| crystal | symmetry | case | method | electron effective mass [electron masses] |
|---|---|---|---|---|
| palmierite-type Sr3P2O8 | - | +2% strain along [11-20], no Poisson relaxation | WC | 0.43 |
| zincblende germanium carbide | F-43m | -0.75% equibiaxial strain in (110) | DFT (LDA) | 0.32 |
| ordered Sn0.25Si0.75O2 | P3m1 | - | BLYP | 0.80 |
| SnZnTe2 | P-6m2 | - | PW91 | 0.13 |